First-principles data

| crystal | space group | case | functional | remark | result |
|---|---|---|---|---|---|
| HfO2 | P42/nmc | Ca on Hf's site | r2SCAN with HSE06 band edges | the host's gap may be too narrow; the carriers probably lie mostly on the host's atoms | transition level above valence band (0/-2) 1.42 eV; transition level below conduction band (0/-2) 4.95 eV |
| bare Ru(0001) | - | Cl atom (bonded to 3 Ru of the surface) of the adsorbed product of the step TaCl5 → TaCl4* + Cl*, coverage 0.99 per nm² | PBEsol ΔSCF on r2SCAN+rVV10 geometries | not checked against measurements; the product may have lower forms | core-level Cl 2p3/2 binding-energy shift (relative to Cl bonded to Ta in gaseous TaCl5, a mean over 5 such atoms, after adding the adsorbate-free surface's work function) -1.82 eV |
| alpha-quartz silica | P3221 | P_{Si}-C_{O}, N↑ − N↓ equivalent to 1 μB at q = +2 and 2 μB at q = +1, higher-lying local minimum at q = +1 | HISS | one charge is never the lowest (negative U); it has rearranged away from the named sites; a lower electronic state was found; the pair isn't bound at some charges; the carrier changes its orbital on the way; one vibration describes it poorly; other motions may carry the capture; such barriers missed their lab check, and real ones can be far lower | Marcus capture barrier (hole capture at charge +1) 0.18 eV |
| bare ZrN(100) | - | ordered monolayer of the phosphonic acid C4H11O3P (R-PO(OH)2 → RPO3H* + ½ H2, R = butyl), 3.82 molecules per nm², 2 per cell | r2SCAN+rVV10 on rev-vdW-DF2 geometries | not checked against measurements | reaction energy per molecule (from the uncoated surface and the gas, negative if favourable) -4.44 eV; work function of the uncoated surface 2.29 eV |